First-principles data

Calculations on the (111) surface plane of antifluorite Rb2S with the study of adsorption in HSE06 (starting from r2SCAN+rVV10's structures) (remark: at this coverage) yield a H adsorption energy (HSE06) of 1.00 eV.

With the study of adsorption in HSE06 (starting from r2SCAN+rVV10's structures), we obtain for the (100) surface of Li2Tl2SnTe4 (Fmm2) a H adsorption energy (HSE06) of 1.18 eV.

Calculations on the (001) surface of Cu7Ag (Pmmm) with the study of adsorption in HSE06 (starting from r2SCAN's structures) yield a H adsorption energy (HSE06) of -0.20 eV, a S adsorption energy (HSE06) of -1.55 eV and a HSE06 adsorption energy difference ΔE_H* − ΔE_S* of 1.35 eV.

Calculations on the (010) surface plane of Al1 Li1 Ni3 O5 (Cm) (slab: large) with the study of adsorption in HSE06 (starting from r2SCAN's structures) yield a H adsorption energy (HSE06) of 1.04 eV.

Calculations on the (0001) surface plane of hexagonal TaSi2 with the study of adsorption in HSE06 (starting from r2SCAN's structures) yield a H adsorption energy (HSE06) of -0.439 eV.

With the study of adsorption in HSE06 (starting from r2SCAN+rVV10's structures), we obtain for the (001) surface plane of Ba1 S3 (P-421m) (slab: large) a H adsorption energy (HSE06) of 0.17 eV.

Calculations on the (101) surface plane of La2 O5 Re1 (I4/m) with the study of adsorption in HSE06 (starting from r2SCAN's structures) yield a H adsorption energy (HSE06) of -0.27 eV.

Calculations on the (010) surface plane of Au1 Ni1 Sb4 (P21/c) with the study of adsorption in HSE06 (starting from r2SCAN's structures) yield a H adsorption energy (HSE06) of 0.23 eV, a Cl adsorption energy (HSE06) of -0.30 eV and a HSE06 adsorption energy difference ΔE_H* − ΔE_Cl* of 0.53 eV.

With the study of adsorption in HSE06 (starting from r2SCAN's structures), we obtain for the (110) surface plane of Ga1 In1 N2 (Pmc21) a H adsorption energy (HSE06) of -1.31 eV.

Calculations on the (110) surface of Sr2MgWO6 (I4/m) with the study of adsorption in HSE06 (starting from r2SCAN's structures) yield a H adsorption energy (HSE06) of 0.47 eV.

Calculations on the (011) surface of SnGe3O8 (Immm) with the study of adsorption in HSE06 (starting from r2SCAN's structures) yield a H adsorption energy (HSE06) of 0.12 eV.

Calculations on the (100) surface plane of Al1 Ga1 Sr1 Te4 (P4/nbm) with the study of adsorption in HSE06 (starting from r2SCAN+rVV10's structures) yield a H adsorption energy (HSE06) of 1.49 eV.

Calculations on the (010) surface plane of Br3 Nb1 Se1 (P2/c) with the study of adsorption in HSE06 (starting from r2SCAN+rVV10's structures) yield a H adsorption energy (HSE06) of 1.17 eV.

Calculations on the (11-23) surface plane of O1 Zr3 (R-3c) with the study of adsorption in HSE06 (starting from r2SCAN's structures) yield a H adsorption energy (HSE06) of -1.43 eV.

Calculations on the (110) surface plane of Ba2 Bi1 O6 Sc1 (Fm-3m) with the study of adsorption in HSE06 (starting from r2SCAN's structures) yield a H adsorption energy (HSE06) of -2.40 eV.

With the study of adsorption in HSE06 (starting from r2SCAN's structures), we obtain for the (010) surface of Ca2NiWO6 (P21/c) a H adsorption energy (HSE06) of -0.10 eV.

Calculations on the (101) surface plane of Bi1 Te1 Tl3 (P21/m) with the study of adsorption in HSE06 (starting from r2SCAN's structures) (remark: at this coverage) yield a H adsorption energy (HSE06) of 1.00 eV.

With the study of adsorption in HSE06 (starting from r2SCAN's structures), we obtain for the (0001) surface of pyrophanite (MnTiO3) (R-3) a H adsorption energy (HSE06) of 0.88 eV.

Calculations on the (100) surface of Mo5C2 (C2/c) with the study of adsorption in HSE06 (starting from r2SCAN's structures) yield a H adsorption energy (HSE06) of -0.62 eV, a Cl adsorption energy (HSE06) of -1.92 eV and a HSE06 adsorption energy difference ΔE_H* − ΔE_Cl* of 1.29 eV.

With the study of adsorption in HSE06 (starting from r2SCAN+rVV10's structures), we obtain for the (0001) surface plane of Cu1 P2 Sb1 Te6 (R-3) (remark: at this coverage) a H adsorption energy (HSE06) of 0.75 eV.

With the study of adsorption in HSE06 (starting from r2SCAN+rVV10's structures), we obtain for the (102) surface of famatinite-type In3GaAs4 (I-42m) a H adsorption energy (HSE06) of 0.63 eV.

Calculations on the (001) surface plane of Au3 Nb2 (I4/mmm) with the study of adsorption in HSE06 (starting from r2SCAN's structures) yield a H adsorption energy (HSE06) of -0.70 eV, a N adsorption energy (HSE06) of -1.27 eV and a HSE06 adsorption energy difference ΔE_H* − ΔE_N* of 0.57 eV.

With the study of adsorption in HSE06 (starting from r2SCAN+rVV10's structures), we obtain for the (100) surface plane of Au1 Bi1 Te1 (C2/m) a H adsorption energy (HSE06) of 0.34 eV, a Cl adsorption energy (HSE06) of -0.54 eV and a HSE06 adsorption energy difference ΔE_H* − ΔE_Cl* of 0.89 eV.

Calculations on the (010) surface plane of In1 S3 Sc1 (Cmc21) with the study of adsorption in HSE06 (starting from r2SCAN's structures) (remark: at this coverage) yield a H adsorption energy (HSE06) of 1.52 eV.

With the study of adsorption in HSE06 (starting from r2SCAN's structures), we obtain for the (001) surface plane of Ni5 Zr3 (Cmcm) a H adsorption energy (HSE06) of -1.00 eV, an OH adsorption energy (HSE06) of -1.856 eV and a ΔE_ads(H) − ΔE_ads(OH) (HSE06) of 0.86 eV.

Calculations on the (130) surface of Ta3GaN (Cmcm) with the study of adsorption in HSE06 (starting from r2SCAN's structures) yield a H adsorption energy (HSE06) of -0.89 eV, an OH adsorption energy (HSE06) of -1.119 eV and a ΔE_ads(H) − ΔE_ads(OH) (HSE06) of 0.23 eV.

With the study of adsorption in HSE06 (starting from r2SCAN's structures), we obtain for the (100) surface of LiLaW2O8 (P-1) a H adsorption energy (HSE06) of 0.52 eV.

Calculations on the (112) surface plane of orthorhombic CrVO4 (Cmcm) with the study of adsorption in HSE06 (starting from r2SCAN's structures) yield a H adsorption energy (HSE06) of -1.07 eV.

With the study of adsorption in HSE06 (starting from r2SCAN's structures), we obtain for the (10-10) surface plane of In1 Mo3 Se3 (P63/m) (remark: at this coverage) a H adsorption energy (HSE06) of 0.88 eV, an OH adsorption energy (HSE06) of 0.055 eV and a ΔE_ads(H) − ΔE_ads(OH) (HSE06) of 0.83 eV.

Calculations on the (010) surface plane of Al4 Ga1 Sb5 (Imm2) with the study of adsorption in HSE06 (starting from r2SCAN's structures) yield a H adsorption energy (HSE06) of 0.47 eV.

With the study of adsorption in HSE06 (starting from r2SCAN's structures), we obtain for the (10-14) surface plane of N2 Ti1 Zr1 (R-3m) a H adsorption energy (HSE06) of -0.19 eV, a S adsorption energy (HSE06) of -1.50 eV and a HSE06 adsorption energy difference ΔE_H* − ΔE_S* of 1.31 eV.

Calculations on the (20-1) surface of Rb2Cu2ZrS4 (C2/m) with the study of adsorption in HSE06 (starting from r2SCAN+rVV10's structures) (remark: at this coverage) yield a H adsorption energy (HSE06) of 1.06 eV.